1. hexagonal Nb2NiAl3 in P63/mmc, #194, biaxially strained by -2.4% in the (10-10) plane: MACE-MPA-0 (machine-learned potential) volume 15 Å³/atom
2. chalcopyrite CdSiAs2 in I-42d, #122: HSE06 volume 24 Å³/atom
3. trigonal Ga2TeSe in P3m1, #156: BEEF-vdW volume 31 Å³/atom
4. monoclinic SnZn5S2Se4 in C2/m, #12: GGA-PBEsol volume 20 Å³/atom
5. tetragonal Ba2MnZn2As2O2 in I4/mmm, #139, spin-unpolarized: GGA-PBEsol volume 18 Å³/atom
6. trigonal Zn5HgSe3Te3 in P3m1, #156, at p = 1.5 GPa: LDA volume 25 Å³/atom
7. orthorhombic GaAl4AsSb4 in Imm2, #44, at p = 3 GPa: r²SCAN volume 27 Å³/atom
8. orthorhombic SnCdSSe in Pmmn, #59: GGA-PBEsol volume 23 Å³/atom
9. orthorhombic NbV5 in Cmmm, #65, biaxially strained by -0.5% in the (001) plane: PET-OMAD-S (machine-learned potential) volume 14 Å³/atom
10. In7N3Sb2As2 in P1, at 0.5 GPa: r²SCAN volume 23 Å³/atom
11. Sr3SnH2 in Cmcm: r²SCAN volume 27 Å³/atom
12. trigonal V2PdHgS4 in P312, #149: r²SCAN volume 17 Å³/atom